First-principles data

Compound & Space group & Functional & Result \\
\hline
hexagonal Ca2 O8 Ti3 & #186 & DFT (r2SCAN) & 3d orbital population per Ti atom (occupied states) 1.9; occupied Ti 3d band center relative to the valence band maximum -3.06 eV; 2p orbital population per O atom (occupied states) 5.0; occupied O 2p band center relative to the valence band maximum -2.10 eV \\
tetragonal Ni2 Rh1 Ru1 & #119 & DFT (r2SCAN) & 3d orbital population per Ni atom (occupied states) 8.8; E$_F$-referenced center of mass of the occupied Ni 3d partial DOS -2.00 eV; 4d orbital population per Ru atom (occupied states) 7.3; E$_F$-referenced center of mass of the occupied Ru 4d partial DOS -3.18 eV; 4d orbital population per Rh atom (occupied states) 8.2; E$_F$-referenced center of mass of the occupied Rh 4d partial DOS -3.47 eV \\
orthorhombic Cu2 Dy1 Ga1 O7 Sr2 & #46 & r2SCAN+U & 5d orbital population per Dy atom (occupied states) 1.2; occupied Dy 5d band center relative to the valence band maximum -3.46 eV; 3d orbital population per Cu atom (occupied states) 9.2; occupied Cu 3d band center relative to the valence band maximum -3.76 eV; 4s orbital population per Ga atom (occupied states) 0.5; occupied Ga 4s band center relative to the valence band maximum -5.63 eV \\
monoclinic Al1 Cu2 Se3 & #9 & DFT (r2SCAN) & 3d orbital population per Cu atom (occupied states) 9.7; E$_F$-referenced center of mass of the occupied Cu 3d partial DOS -2.12 eV; 3p orbital population per Al atom (occupied states) 1.7; 4p orbital population per Se atom (occupied states) 4.7; E$_F$-referenced center of mass of the occupied Se 4p partial DOS -3.43 eV \\
tetragonal Mo1 Ti1 V2 & #123 & DFT (r2SCAN) & 3d orbital population per Ti atom (occupied states) 2.9; E$_F$-referenced center of mass of the occupied Ti 3d partial DOS -1.28 eV; 3d orbital population per V atom (occupied states) 3.9; E$_F$-referenced center of mass of the occupied V 3d partial DOS -1.46 eV; 4d orbital population per Mo atom (occupied states) 5.5; E$_F$-referenced center of mass of the occupied Mo 4d partial DOS -2.24 eV \\
Cu2HgO4 & I41/a & DFT (r2SCAN) & 3d orbital population per Cu atom (occupied states) 9.0; occupied Cu 3d band center relative to the valence band maximum -3.25 eV; 5d orbital population per Hg atom (occupied states) 9.9; occupied Hg 5d band center relative to the valence band maximum -4.94 eV; 2p orbital population per O atom (occupied states) 5.0; occupied O 2p band center relative to the valence band maximum -3.27 eV \\
triclinic O9 Pu3 Tl1 & #2 & r2SCAN+U & 6s orbital population per Tl atom (occupied states) 1.8; occupied Tl 6s band center relative to the valence band maximum -3.41 eV; 6p orbital population per Tl atom (occupied states) 0.4; occupied Tl 6p band center relative to the valence band maximum -2.98 eV; 6d orbital population per Pu atom (occupied states) 1.5; occupied Pu 6d band center relative to the valence band maximum -3.93 eV \\
orthorhombic Cu1 Ge3 Rh2 Sr2 & #38 & DFT (r2SCAN) & 4p orbital population per Ge atom (occupied states) 3.2; E$_F$-referenced center of mass of the occupied Ge 4p partial DOS -2.90 eV \\
orthorhombic I3 Pb1 Tl1 & #63 & r2SCAN+rVV10 & 6s orbital population per Tl atom (occupied states) 2.0; occupied Tl 6s band center relative to the valence band maximum -4.00 eV; 6p orbital population per Tl atom (occupied states) 0.9; 6s orbital population per Pb atom (occupied states) 2.0; occupied Pb 6s band center relative to the valence band maximum -6.91 eV; 6p orbital population per Pb atom (occupied states) 1.6 \\
tetragonal As1 Mg1 Pt5 & #123 & DFT (r2SCAN) & 5d orbital population per Pt atom (occupied states) 9.0; E$_F$-referenced center of mass of the occupied Pt 5d partial DOS -3.17 eV; 4s orbital population per As atom (occupied states) 1.6; E$_F$-referenced center of mass of the occupied As 4s partial DOS -12.56 eV; 4p orbital population per As atom (occupied states) 3.5; E$_F$-referenced center of mass of the occupied As 4p partial DOS -5.46 eV \\
tetragonal Ir5 V1 W4 & #123 & DFT (r2SCAN) & 3d orbital population per V atom (occupied states) 3.8; E$_F$-referenced center of mass of the occupied V 3d partial DOS -2.09 eV; 5d orbital population per W atom (occupied states) 4.9; E$_F$-referenced center of mass of the occupied W 5d partial DOS -3.33 eV; 5d orbital population per Ir atom (occupied states) 7.9; E$_F$-referenced center of mass of the occupied Ir 5d partial DOS -3.70 eV \\
HfCuB & Cmcm & DFT (r2SCAN) & 5d orbital population per Hf atom (occupied states) 3.1; E$_F$-referenced center of mass of the occupied Hf 5d partial DOS -2.96 eV; 3d orbital population per Cu atom (occupied states) 9.7; E$_F$-referenced center of mass of the occupied Cu 3d partial DOS -3.40 eV; 2p orbital population per B atom (occupied states) 2.6; E$_F$-referenced center of mass of the occupied B 2p partial DOS -3.99 eV \\
Pt(NH3)2Cl2 & P-1 & r2SCAN+rVV10 & 5d orbital population per Pt atom (occupied states) 8.6; occupied Pt 5d band center relative to the valence band maximum -2.49 eV; 2p orbital population per N atom (occupied states) 4.2; occupied N 2p band center relative to the valence band maximum -7.89 eV; 1s orbital population per H atom (occupied states) 0.5; occupied H 1s band center relative to the valence band maximum -8.66 eV \\
rhombohedral Al1 O6 Ti1 V2 & #146 & r2SCAN+U & 2p orbital population per O atom (occupied states) 5.0; occupied O 2p band center relative to the valence band maximum -5.21 eV \\
orthorhombic C1 Pu1 Re2 Si1 & #63 & DFT (r2SCAN) & 6d orbital population per Pu atom (occupied states) 2.4; 5f orbital population per Pu atom (occupied states) 5.3; E$_F$-referenced center of mass of the occupied Pu 5f partial DOS -1.11 eV; 5d orbital population per Re atom (occupied states) 5.9; E$_F$-referenced center of mass of the occupied Re 5d partial DOS -3.43 eV; 3p orbital population per Si atom (occupied states) 2.8 \\
YAgSnS3 & C2/m & DFT (r2SCAN) & 4d orbital population per Ag atom (occupied states) 9.8; occupied Ag 4d band center relative to the valence band maximum -3.70 eV; 4d orbital population per Y atom (occupied states) 1.8; 5s orbital population per Sn atom (occupied states) 1.9; occupied Sn 5s band center relative to the valence band maximum -5.69 eV; 5p orbital population per Sn atom (occupied states) 1.5 \\
trigonal Cu2 Mn1 Pd3 & #164 & DFT (r2SCAN) & 3d orbital population per Mn atom (occupied states) 5.4; E$_F$-referenced center of mass of the occupied Mn 3d partial DOS -3.11 eV; 4d orbital population per Pd atom (occupied states) 9.5; E$_F$-referenced center of mass of the occupied Pd 4d partial DOS -2.96 eV; 3d orbital population per Cu atom (occupied states) 9.8; E$_F$-referenced center of mass of the occupied Cu 3d partial DOS -2.20 eV \\
monoclinic Pt1 Se2 Te2 & #12 & r2SCAN+rVV10 & 4p orbital population per Se atom (occupied states) 4.4; E$_F$-referenced center of mass of the occupied Se 4p partial DOS -3.27 eV \\
tetragonal Bi1 In2 S4 & #126 & r2SCAN+rVV10 & 6s orbital population per Bi atom (occupied states) 1.9; occupied Bi 6s band center relative to the valence band maximum -9.65 eV; 6p orbital population per Bi atom (occupied states) 2.4; 5s orbital population per In atom (occupied states) 0.9; occupied In 5s band center relative to the valence band maximum -6.12 eV; 5p orbital population per In atom (occupied states) 1.5 \\
cubic Al3 B1 Ta3 & #227 & DFT (r2SCAN) & 5d orbital population per Ta atom (occupied states) 4.0; E$_F$-referenced center of mass of the occupied Ta 5d partial DOS -2.60 eV; 3p orbital population per Al atom (occupied states) 2.3; E$_F$-referenced center of mass of the occupied Al 3p partial DOS -4.10 eV; 2p orbital population per B atom (occupied states) 2.6; E$_F$-referenced center of mass of the occupied B 2p partial DOS -3.40 eV \\
orthorhombic Al1 Sn3 Y4 & #25 & DFT (r2SCAN) & 4d orbital population per Y atom (occupied states) 2.1; E$_F$-referenced center of mass of the occupied Y 4d partial DOS -1.73 eV; 3p orbital population per Al atom (occupied states) 2.3; E$_F$-referenced center of mass of the occupied Al 3p partial DOS -1.97 eV; 5s orbital population per Sn atom (occupied states) 1.3; E$_F$-referenced center of mass of the occupied Sn 5s partial DOS -7.74 eV \\
rhombohedral Al3 Bi5 Cl12 & #167 & r2SCAN+rVV10 & 6s orbital population per Bi atom (occupied states) 1.9; occupied Bi 6s band center relative to the valence band maximum -9.45 eV; 6p orbital population per Bi atom (occupied states) 2.6; occupied Bi 6p band center relative to the valence band maximum -1.35 eV; 3p orbital population per Al atom (occupied states) 1.5; 3p orbital population per Cl atom (occupied states) 5.5 \\
rhombohedral In3 Rh3 Sn1 & #166 & DFT (r2SCAN) & 4d orbital population per Rh atom (occupied states) 8.5; E$_F$-referenced center of mass of the occupied Rh 4d partial DOS -2.66 eV; 5s orbital population per In atom (occupied states) 1.0; E$_F$-referenced center of mass of the occupied In 5s partial DOS -6.79 eV; 5p orbital population per In atom (occupied states) 2.0; E$_F$-referenced center of mass of the occupied In 5p partial DOS -4.04 eV \\
Cs7NbIn3As5 & P-1 & r2SCAN+rVV10 & 5p orbital population per Cs atom (occupied states) 5.9; occupied Cs 5p band center relative to the valence band maximum -9.71 eV; 4d orbital population per Nb atom (occupied states) 4.2; 5s orbital population per In atom (occupied states) 1.5; occupied In 5s band center relative to the valence band maximum -4.03 eV; 5p orbital population per In atom (occupied states) 1.9 \\